{"formula": "PtTe", "sg": "R-3m, No. 166", "case": "neutral point defect V_Pt, supercell of 28 atoms", "xc": "DFT (PBE)", "electronic density of states near the Fermi level (within about 0.4 eV) [states/eV per atom]": 0.458}
{"formula": "D88 pentatitanium trisilicide", "case": "neutral point defect Ti_i, supercell of 32 atoms", "xc": "DFT (PBEsol)", "electronic density of states near the Fermi level (within about 0.4 eV) [states/eV per atom]": 0.754}
{"formula": "KCO2(010)", "sg": "Pbam, No. 55", "case": "11.1 Å thick film", "xc": "DFT (PBE)", "average nearest-neighbour interatomic distance [Å]": 1.642, "slab thickness between the outermost nuclei [Å]": 9.535, "shortest interatomic distance [Å]": 1.231}
{"formula": "FeCr2O4", "sg": "Fd-3m", "xc": "DFT (PBEsol)", "remark": "doubtful", "electronic density of states near the Fermi level (within about 0.4 eV) [states/eV per atom]": 0.451, "spin polarisation near the Fermi level [%]": 85.71}
{"formula": "ScTaRu2", "sg": "Fm-3m", "case": "(110) surface, 8.9 Å film", "xc": "DFT (LDA)", "remark": "doubtful", "N(EF) [states/eV per atom]": 0.532}
{"formula": "HfAuGa", "sg": "P-6m2", "case": "(11-20) surface, 8.9 Å film", "xc": "DFT (PBE)", "work function φ [eV]": 4.56}
{"formula": "InAgTe2(100)", "sg": "P-42_1m, No. 113", "case": "11.0 Å thick film", "xc": "DFT (r2SCAN)", "ionization potential [eV]": 5.32}
{"formula": "GaInO3(11-20)", "sg": "R3c, No. 161", "case": "10.5 Å thick film", "xc": "WC", "ionization potential [eV]": 6.92}